DFT results

With r2SCAN+U, we obtain for CrO<sub>5</sub>Sr<sub>2</sub> (C2/m) a net moment of 0.00 μB/atom. With DFT (r2SCAN), we obtain for TbNiGa<sub>4</sub> intermetallic (Cmcm) (remark: 4f moments left out) a net moment of 0.00 μB/atom. With r2SCAN+rVV10, we obtain for NaAg7Cd4Si4Te8Se8 (P1) a net moment of 0.00 μB/atom. Calculations on Ba2SrTeO6 (C2/m) with hybrid DFT (HSE06) yield a net moment of 0.00 μB/atom. Calculations on L12 Pt3In (Pm-3m) with DFT (r2SCAN) yield a net moment of 0.00 μB/atom. Calculations on Fe<sub>4</sub>Ni<sub>5</sub>Zn (Pmmm) with DFT (r2SCAN) (remark: the magnetic order is undecided) yield a net moment of 1.45 μB/atom. Calculations on P<sub>2</sub>Th (Pnma) with DFT (r2SCAN) yield a net moment of 0.00 μB/atom. Calculations on Au<sub>5</sub>Pd<sub>2</sub>Zn (Pbam) with DFT (r2SCAN) yield a net moment of 0.00 μB/atom. Calculations on Ag<sub>2</sub>BaMnO<sub>8</sub>V<sub>2</sub> (P-3) with r2SCAN+U (remark: the magnetic order is undecided) yield a net moment of 0.36 μB/atom. With DFT (r2SCAN), we obtain for CaDy<sub>2</sub>Te<sub>4</sub> (C2/m) (remark: 4f moments left out) a net moment of 0.00 μB/atom. With DFT (r2SCAN), we obtain for Y2Ag5 (Ibam) a net moment of 0.00 μB/atom. Calculations on Ba16Hf3Ti12SiO48 (I4mm) with hybrid DFT (HSE06) yield a net moment of 0.00 μB/atom. With DFT (r2SCAN), we obtain for VAgAl (P4/nmm) a net moment of 0.00 μB/atom. Calculations on BaPd<sub>5</sub> (P6/mmm) with DFT (r2SCAN) yield a net moment of 0.00 μB/atom. Calculations on HfZr<sub>2</sub> (Cmcm) with DFT (r2SCAN) yield a net moment of 0.00 μB/atom. Calculations on La4SeS2 (R-3m) with DFT (r2SCAN) yield a net moment of 0.00 μB/atom.